First-principles data

wurtzite-type Al0.67Sc0.33N(0001) capacitor with Ti-terminated TiN(111) electrodes at zero bias, 8 cation planes thick, ordered alloy with zigzag chains of the rarer cation, rock-salt TiN strained to fit the film, abrupt single-domain model, with Ru in place of the metal of the electrode's first plane at its top interface, polarized away from the top interface | PBEsol on r2SCAN+rVV10 geometries (remark: not checked against measurements; the electrode is strained by up to 5.6%; an electrode reconstructed) | shift of the top interface's electron barrier from the unmodified interface's 0.84 eV
ferroelectric Pca2_1 Hf0.5Zr0.5O2(001) film sandwiched between Mo(110) electrodes under short-circuit conditions, 8 cation planes thick, ordered alloy, bcc Mo strained to fit the film, abrupt single-domain model, polarization counted from cubic fluorite, with Pt in place of the metal of the electrode's first plane at its top interface, polarized away from the top interface | TASK on r2SCAN+rVV10 geometries (remark: not checked against measurements; an electrode reconstructed) | shift of the top interface's electron barrier from the unmodified interface's 0.70 eV
ferroelectric Pca2_1 Hf0.5Zr0.5O2(001) film sandwiched between W(110) electrodes under short-circuit conditions, 8 cation planes thick, ordered alloy, bcc W strained to fit the film, abrupt single-domain model, polarization counted from cubic fluorite, with Pt in place of the metal of the electrode's first plane at its top interface, polarized toward the top interface | LDA on r2SCAN+rVV10 geometries (remark: not checked against measurements; an electrode reconstructed) | shift of the top interface's electron barrier from the unmodified interface's 1.04 eV
(0001)-oriented wurtzite Al0.67Sc0.33N between shorted (111)-oriented platinum electrodes, 8 cation planes thick, ordered alloy with zigzag chains of the rarer cation, fcc Pt strained to fit the film, abrupt single-domain model, with W in place of the metal of the electrode's first plane at its top interface, polarized away from the top interface | RPBE on r2SCAN+rVV10 geometries (remark: not checked against measurements) | shift of the top interface's electron barrier from the unmodified interface's -1.08 eV